Cl6 K1 Mn1 Na1 [P312]; r²SCAN+rVV10; magnetic moment per atom: 0.3 μ_B/atom
Co2 Cr1 N1 Pd1 [P4/mmm]; BEEF-vdW; magnetic moment per atom: 1.0 μ_B/atom
Ni1 Pt4 [I4/mmm]; DFT-PBEsol (remark: doubtful); magnetic moment per atom: 0.3 μ_B/atom
UCoAl4 [P-62m], +3% uniaxial strain along [0001], other dimensions held; DFT-r2SCAN (remark: doubtful); magnetic moment per atom: 0.4 μ_B/atom
Ni7Al [Fm-3m]; PBEsol+SOC; magnetic moment per atom: 0.3 μ_B/atom
Al1 Fe3 [I4/mmm]; DFT-r2SCAN; magnetic moment per atom: 1.7 μ_B/atom; vs experiment: Al1 Fe3 (Fm-3m): saturation moment per atom = 1.3 μB
SnReSSe3 [Pm]; r²SCAN+rVV10; magnetic moment per atom: 0.3 μ_B/atom
CuTaVO6 [P-1], P-1 order with 33% unlike pairs; DFT-PBEsol (remark: not the ground state); magnetic moment per atom: 0.1 μ_B/atom
cubic PuAl3; HSEsol; magnetic moment per atom: 0.0 μ_B/atom
Co1 Fe3 Mn3 Pt1 [P4mm]; BEEF-vdW (remark: doubtful); magnetic moment per atom: 0.7 μ_B/atom
Ga1 Mn3 Se8 V1 [R3m], ε_biax = -0.5% in the (0001) plane; DFT-HSE06 (remark: doubtful); magnetic moment per atom: 0.5 μ_B/atom
MgNi2O3 [Cmmm], on the lattice of MgCu2O3; DFT-HSE06 (remark: doubtful: the run may have ended in a false, metastable or unconverged electronic or spin state); magnetic moment per atom: 0.0 μ_B/atom